At the r2SCAN level, Ga₂Al₄P₅As [P3m1] (-3% biaxial strain in the (0001) plane) shows a strong-absorption edge at α = 10 × 10⁴ cm⁻¹ of 3.431 eV, a reflectance R at λ = 589 nm of 26.89 %, an index of refraction n for 589 nm light of 3.154, a k at 589 nm of 0.000, an index of refraction n for 193 nm light of 1.788 and a k at 193 nm of 3.036.